DFT results

| crystal | space group | case | method | formation energy [eV] |
|---|---|---|---|---|
| SnMoS2Se2 | P3m1 | neutral Se on the Sn site (Se_Sn) (next to 6 Se), 36-atom supercell, referenced to the pure elements | r2SCAN+rVV10 | 0.85 |
| HfSnPtSe6 | P3m1 | neutral Sn vacancy (V_Sn), 36-atom supercell, referenced to the pure elements | r2SCAN+D3(BJ) | 4.49 |
| GaAlP2 | Pmn21 | neutral P-on-Ga antisite, under +1.5% of biaxial strain in the (001) plane, 32-atom cell, from the pure elements | MACE-MPA-0+D3(BJ) (machine-learned potential) | 2.31 |
| beta-moly disilicide | - | neutral Si vacancy (V_Si), Si-rich limit, 27-atom supercell | r²SCAN | 1.76 |
| IrCu | R-3m | neutral interstitial B (B_i), Cu-rich limit, 32-atom supercell | PET-OMat-S (machine-learned potential) | 0.29 |
| PtAu | P4/mmm | neutral Au vacancy (V_Au), Pt-rich limit, 32-atom supercell | r²SCAN | 1.14 |
| C15 CaAl2 | Fd-3m | neutral C interstitial, 24-atom cell, Al-rich | PET-MAD-S 1.6 (machine-learned potential) | 1.54 |
| Hf4CN3 | Pm-3m | neutral interstitial H (H_i), 32-atom supercell, referenced to the pure elements | GGA-PBE | 1.67 |